atomic H adsorbed on Si-terminated NiSi$_{2}$(111) precovered with 7.8 H per nm², 1.15 nm² cell by rev-vdW-DF2 => shortest bond from adsorbate H to surface Ni 1.53 Å, shortest bond from adsorbate H to surface Si 1.89 Å
atomic H adsorbed on Ni-terminated δ-Ni2Si(100) (axes b < a < c) precovered with 2.9 CH2CHCH2 per nm², 1.05 nm² cell by rev-vdW-DF2 => shortest bond from adsorbate H to surface Ni 1.63 Å